Calculated properties

Q: What does r²SCAN give for CmBN2 (R-3c)?
A: The volume is 11.9 Å³/atom.

Task: estimate the r²SCAN result for NaCaTmF6 (P3).
Answer: volume 11.8 Å³/atom